Calculations on trigonal BaSrPt (space group P3m1, trigonal) with SevenNet-0 (machine-learned potential) (remark: without LO-TO splitting) yield an ω_max(Γ) of 100 cm^-1.
Calculations on a neutral He interstitial in BaInVF6 (space group P3m1) (27-atom cell, from the pure elements) with DFT (PBEsol) yield a formation energy of 0.80 eV.
With r2SCAN meta-GGA, we obtain for a neutral S-on-Cl antisite (next to 2 Gd) in Gd2SCl4 (space group C2/c) (28-atom cell) a net spin magnetization integrated over the cell of 57 Bohr magnetons and a maximum site-projected spin moment of 6.770 Bohr magnetons.
With r2SCAN meta-GGA, we obtain for the (001) surface of NiAl12 (space group Im-3) (7.5 Å film) a surface energy γ of 1.00 J/m².
Calculations on an orthorhombic CaPtAs(110) slab (space group Pmc2_1, orthorhombic) (11.7 Å thick layer) with r2SCAN meta-GGA yield a mean NN distance of 2.566 Å, a slab thickness d between the centres of the outermost atoms of 10.57 Å and a separation of the closest pair of atoms of 2.353 Å.
With DFT-LDA, we obtain for a neutral H monovacancy (VH) in orthorhombic Li2SrAsH (space group Cmcm, orthorhombic) (40-atom supercell, referenced to the pure elements) (remark: doubtful: it includes the strain energy of another functional's geometry) a formation energy of 1.47 eV.
With DFT (PBEsol), we obtain for a (110)-oriented slab of GdAl (about 8 Å thick, with magnesium in place of the outermost aluminum) a magnetic moment of 3.83 μB/atom.
Calculations on an orthorhombic In2SnMoO8(010) slab (space group Cmmm, orthorhombic) (10.4 Å thick layer) with WC yield an ionisation energy of 6.99 eV.
Calculations on the (100) surface of InAl4P2As3 (space group Imm2) (8.0 Å film) with HSE06 hybrid DFT yield a calculated Eg of 1.59 eV.
With r2SCAN meta-GGA, we obtain for tetragonal IrIn2 (space group I4/mcm, tetragonal) a DOS within ~0.4 eV of EF of 0.488 states/eV per atom.
Calculations on a trigonal LaLuO3(11-20) slab (space group P3m1, trigonal) (7.5 Å thick layer) with HSE06@PBE yield an electron affinity of 1.14 eV.
Calculations on tetragonal Hf4P5 (space group I4/m, tetragonal) with PET-MAD-S 1.6 (machine-learned potential) yield an elastic constant C44 of 55.01 GPa, a maximum zone-centre phonon frequency ω_max of the modelled cell of 382.5 cm^-1, a Poisson's ratio (Voigt–Reuss–Hill average) of 0.198, an isotropic aggregate VP of 5.060 km s⁻¹, a transverse acoustic velocity vT in polycrystalline form of 3.104 km s⁻¹ and a Debye temperature derived from elastic moduli of 381.0 K.
With DFT (PBEsol), we obtain for InGaB3Sb5 (space group Cm) a DOS within ~0.4 eV of EF of 0.139 states/eV per atom.
Calculations on a neutral Mg monovacancy (VMg) in orthorhombic SrCaMgPSb (space group Cmc2_1, orthorhombic) (30-atom supercell, referenced to the pure elements) with LAK (remark: doubtful: it includes the strain energy of another functional's geometry) yield a formation energy of 2.75 eV.
With r2SCAN meta-GGA, we obtain for a neutral P interstitial (P_i) in trigonal Ga4P3Sb (space group P3m1, trigonal) (32 atoms per supercell) a maximum atomic displacement in the host lattice of 1.980 Å.
With r2SCAN meta-GGA, we obtain for an orthorhombic FeAl(001) slab (space group Imma, orthorhombic) (8.2 Å thick layer) a DOS within ~0.2 eV of EF of 0.477 states/eV per atom, a spin polarization P close to the Fermi level of -18.21 % and a maximum site-projected spin moment of 2.754 Bohr magnetons.
With r2SCAN+rVV10, we obtain for a tetragonal CoPt4Ni(101) slab (space group P4/mmm, tetragonal) (10.5 Å thick layer) (remark: doubtful: it includes the strain energy of another functional's geometry) a surface energy γ of 2.45 J/m².
Calculations on orthorhombic BaCaCdAs2 (space group Cmc2_1, orthorhombic) with DFT (PBEsol) yield a lowest zone-center optical phonon frequency (negative if imaginary) of 60.51 cm^-1.
With SevenNet-0 (machine-learned potential), we obtain for hexagonal YTlSSe (space group P6_3mc, hexagonal) (remark: without LO-TO splitting) an ω_max(Γ) of 250 cm^-1.
Calculations on monoclinic CoPtAl6 (space group Cm, monoclinic) with r2SCAN meta-GGA yield a DOS within ~0.4 eV of EF of 0.424 states/eV per atom, a spin polarization P close to the Fermi level of -14.39 % and a maximum site-projected spin moment of 1.605 Bohr magnetons.
With DFT (PBEsol), we obtain for an orthorhombic In2BiTe(001) slab (space group Cmcm, orthorhombic) (9.2 Å thick layer) a WF of 4.29 eV.
Calculations on Co substituting for Ir in Ti2IrSi2 (space group P4/mbm) (1 in 8) with DFT (PBEsol) yield a substitutional energy of 0.67 eV.
With r2SCAN+SOC, we obtain for Zr substituting for Ta (site 1 of 2) in Ta4SnC2As (space group P-6m2) (1 in 16) a DOS within ~0.4 eV of EF of 0.373 states/eV per atom.
With r2SCAN meta-GGA, we obtain for a neutral Si vacancy (10-fold site) in IrCo3Si2 (space group Pmc21) (24-atom cell) an average outward displacement of the defect's nearest neighbors of -0.070 Å and a maximum atomic displacement in the host lattice of 0.238 Å.